CrRh$_{2}$Te$_{4}$(110) (space group C2/m), 11.3-Å-thick slab; HISS; net magnetic moment 0.59 μB per atom
CoCu4, (0001) film, about 10 Å thick ({111} on the underlying cubic axes); rVV10+SOC; net magnetic moment 0.28 μB per atom
MnRhCoZn (space group F$\bar{4}$3m); r²SCAN; net magnetic moment 1.33 μB per atom
KGdS$_{2}$(11$\bar{2}$0) (space group R$\bar{3}$m), 4.0-Å-thick slab; HSE; net magnetic moment 1.75 μB per atom
GdPt$_{2}$Si$_{2}$(100) (space group P4/nmm), 8.3-Å-thick slab; r²SCAN; net magnetic moment 1.41 μB per atom
CoPt$_{4}$, (10$\bar{1}$1)-oriented film, ~7 Å thick ({733} of the parent cubic lattice), outermost Pt replaced by Ir; vdW-DF-cx; net magnetic moment 0.55 μB per atom
CeSbTe, (001)-oriented film, around 9 Å in thickness; GGA-PBEsol; net magnetic moment 0.20 μB per atom
UPS(100) (space group P4/nmm), 11.1-Å-thick slab; r²SCAN; net magnetic moment 0.75 μB per atom
PbCuF$_{4}$ (space group C2/m); BEEF-vdW; net magnetic moment 0.17 μB per atom
Cs$_{2}$MnF$_{2}$Cl$_{4}$(100) (space group I4/mmm), 13.8-Å-thick slab; r2SCAN+rVV10; net magnetic moment 0.33 μB per atom
CrRh3 (space group Pm-3m), (111) surface, 6.5 Å film; r²SCAN; net magnetic moment 0.46 μB per atom
TiNb$_{2}$Mn$_{3}$ (space group P4/mmm); r²SCAN (remark: doubtful); net magnetic moment 0.06 μB per atom
Sc$_{4}$FeCo$_{3}$(100) (space group I4/mmm), 4.3-Å-thick slab; HISS; net magnetic moment 0.50 μB per atom
CsVS$_{2}$(001) (space group C2/c), 10.3-Å-thick slab; r²SCAN; net magnetic moment 0.38 μB per atom
YAu, (100)-oriented film, thickness of about 11 Å, with substitution of the outermost Au by Co; HSE; net magnetic moment 0.22 μB per atom
Co$_{3}$Si, (100)-oriented film, around 8 Å in thickness; GGA-PBEsol; net magnetic moment 0.86 μB per atom